Simulation summary

the reaction CH3NC(CH3)(O)NCH3* → Me-amd* + O* on Ru(10-11), Me-amd: N,N'-dimethylacetamidinate by harmonic transition-state theory on optB88-vdW//rev-vdW-DF2 (remark: the same calculation in rev-vdW-DF2 missed its lab check on barriers) -> log10 of the rate constant of the forward reaction in s⁻¹ at 200 °C 9.1, log10 of the rate constant of the forward reaction in s⁻¹ at 300 °C 9.8, log10 of the rate constant of the forward reaction in s⁻¹ at 400 °C 10.4, log10 of the site-normalized backward rate constant in s⁻¹ at unit coverages, 300 °C -1.6
the reaction BCl3* → BCl2* + Cl* on Mo(321) precovered with 23.4 B per nm², 1.11 nm² cell by harmonic transition-state theory on rev-vdW-DF2 (remark: this method missed its lab check on clean surfaces' barriers; the surface itself rearranges; the layer rearranges into a lower form than its reference; an adsorbed state may be short-lived; the layer has a lower arrangement that the search missed; the saddle has no imaginary mode on a rigid slab; counts from the reactant's rearranged layer) -> log10 of the rate constant of the forward reaction in s⁻¹ at 200 °C 12.4, log10 of the rate constant of the forward reaction in s⁻¹ at 300 °C 12.5, log10 of the rate constant of the forward reaction in s⁻¹ at 400 °C 12.5
the reaction cyclo[CH(O)CHCH2CH2CHCH]* → cyclo[CH(O)CHCH2CHCHCH]* + H* on Ir(211) by harmonic transition-state theory on optB88-vdW//rev-vdW-DF2 (remark: the same calculation in rev-vdW-DF2 missed its lab check on barriers) -> log10 of the rate constant of the forward reaction in s⁻¹ at 200 °C 10.4, log10 of the rate constant of the forward reaction in s⁻¹ at 300 °C 10.8, log10 of the rate constant of the forward reaction in s⁻¹ at 400 °C 11.1, log10 of the site-normalized backward rate constant in s⁻¹ at unit coverages, 300 °C 4.2
the reaction PH* → H* + P* on Rh(111) by harmonic transition-state theory on optB88-vdW//rev-vdW-DF2 (remark: the same calculation in rev-vdW-DF2 missed its lab check on barriers; the saddle is mainly another motion than the bond's breaking) -> log10 of the rate constant of the forward reaction in s⁻¹ at 200 °C 10.1, log10 of the rate constant of the forward reaction in s⁻¹ at 300 °C 10.6, log10 of the rate constant of the forward reaction in s⁻¹ at 400 °C 11.0, log10 of the site-normalized backward rate constant in s⁻¹ at unit coverages, 300 °C 5.4